DFT results

O substituting for N (O_N) in TaMoN (space group P4/nmm) (sublattice concentration 1/8) was studied in DFT (PBE), where its ΔE_sub equals -0.73 eV.
In substituting for Cd (In_Cd) (site 2 of 2) in CdZn2O3 (space group P3m1) (sublattice concentration 1/6) was studied in DFT (PBEsol) (remark: doubtful), where its ΔE_sub equals -1.34 eV.
Within DFT (r2SCAN), Sn substituting for Ge (Sn_Ge) in CaPd2Ge2 (space group I4/mmm) (sublattice concentration 1/10) is found to have a ΔE_sub of 0.25 eV.
F substituting for O (F_O) in MgO (sublattice concentration 1/16) was studied in DFT (PBEsol), where its ΔE_sub equals 2.81 eV.
Within MACE-MPA-0 (machine-learned potential), Br substituting for Se (Br_Se) in CdZn2S2Se (space group Imm2) (sublattice concentration 1/5) is found to have a ΔE_sub of 0.07 eV.
Within SevenNet-0 (machine-learned potential), Bi substituting for Ge (Bi_Ge) in PtGe2 (space group Pnnm) (sublattice concentration 1/16) is found to have a ΔE_sub of 0.30 eV.
Within DFT (r2SCAN), La substituting for Th (La_Th) in ThSbTe (space group P4/nmm) (sublattice concentration 1/8) is found to have a ΔE_sub of -1.16 eV.
Within PET-OMat-S (machine-learned potential), Al substituting for Cd (Al_Cd) in CdTe (sublattice concentration 1/16) is found to have a ΔE_sub of 0.32 eV.
Sn substituting for As (Sn_As) (site 2 of 3) in ordered In0.4Al0.6As (space group Cm) (sublattice concentration 1/15) was studied in rev-vdW-DF2 (remark: doubtful), where its ΔE_sub equals 1.75 eV.
Within DFT (r2SCAN), Cu substituting for Ag (Cu_Ag) in AgCrSe2 (space group R3m) (sublattice concentration 1/7) is found to have a ΔE_sub of 0.23 eV.
Within optB88-vdW, N substituting for C (N_C) in TiC (space group P63/mmc) (sublattice concentration 1/16) (remark: doubtful: it includes the strain energy of another functional's geometry) is found to have a ΔE_sub of -2.77 eV.
Bi substituting for Ge (Bi_Ge) (next to 3 Ge and 1 Si) in Ge3Si2C (space group P3m1) (sublattice concentration 1/12) was studied in DFT (r2SCAN), where its ΔE_sub equals 2.00 eV.
Within DFT (PBEsol), W substituting for Ti in SiTiN2 (space group R-3m) (1 in 7) (remark: doubtful: it includes the strain energy of another functional's geometry) is found to have a ΔE_sub of 3.18 eV.
Ga substituting for Sn (Ga_Sn) in TiSnS4 (space group Imma) (sublattice concentration 1/6) was studied in DFT (PBEsol), where its ΔE_sub equals 0.23 eV.
Within PBEsol+D3, Ge substituting for Ga (Ge_Ga) in ordered In0.5Ga0.5Se0.5Te0.5 (space group P-6m2) (biaxially strained by -0.5% in the ordered crystal's own (0001) plane, 1 out of 8) (remark: doubtful: it includes the strain energy of another functional's geometry) is found to have a ΔE_sub of 1.26 eV.
Within DFT (r2SCAN), Au substituting for Pt (Au_Pt) in MnP-type PtSi (sublattice concentration 1/16) is found to have a ΔE_sub of 2.02 eV.